DFT results

* fluorinated monoclinic HfO2(-111), with 18.3 F per nm², N atom (bonded to 2 C and Sn, and to Hf of the surface; one of 2 alike) of intact adsorbed Sn(NMe2)4, coverage 0.76 per nm²: r2SCAN ΔSCF on r2SCAN+rVV10 geometries (remark: its lab check passed, but had no case like this; the surface is metastable, as it has a lower form; a bond of the surface opens) N 1s core ionization energy (relative to the vacuum level of the surface with no adsorbate, calibrated using one experimental peak) 406.04 eV
* low quartz (SiO2), pair made of nitrogen incorporated on the oxygen sublattice and a lithium interstitial defect, charge -1, spin 1/2, about C1 symmetry, nucleus: N with 2 Si at 1.62 to 1.63 Å and 1 Li at 1.89 Å, part of the defect, 4.43 Å from the atom with the most spin: r2SCAN on HSE06 geometries (remark: this charge is never the stable one; in a test radical the isotropic part was over 25% off the all-electron value) isotropic part of the nitrogen-14 hyperfine tensor 1.22 MHz, nitrogen-14 anisotropic hyperfine parameter (A∥ − a)/2 0.10 MHz